Simulation summary

## delta-NbNi3, +2% uniaxial strain along [010], other dimensions held
r2SCAN meta-GGA results
theoretical band gap: 0.00 eV

## BaAgSeF (space group P4/nmm), +2% uniaxial strain along [100]
M06-SX results
theoretical band gap: 2.34 eV

## TaIrAl (space group Imma)
optPBE-vdW results
theoretical band gap: 0.00 eV

## Zr2As (space group P-62m), on the lattice of Ti2As
optB88-vdW results
theoretical band gap: 0.00 eV

## AgLiAl2Se4 (space group I-4)
DFT (PBEsol) results
theoretical band gap: 2.01 eV

## D019 Ti3Sn (space group P63/mmc)
r2SCAN meta-GGA results
theoretical band gap: 0.00 eV

## L12 Pd3Sn (space group Pm-3m), +1.2% biaxial strain in the (001) plane
PBEsol+DMFT results
theoretical band gap: 0.00 eV

## KLaPbF6 (space group P3)
HSE06 hybrid DFT results
theoretical band gap: 6.56 eV